{"compound": "cubic Ca3MgN", "space_group": "Pm-3m, #221", "method": "SOGGA", "min. optical phonon freq. at Γ (imag. as negative) [cm⁻¹]": 158.4}
{"compound": "Cu6SnMoSe4S4", "space_group": "Imm2", "method": "HSE06 hybrid DFT", "computed E_g [eV]": 1.39}